Simulation summary

orthorhombic V2YNaO6 (Pmn21, #31)
functional: DFT (r2SCAN)
magnetization M: 0.00 Bohr magnetons per atom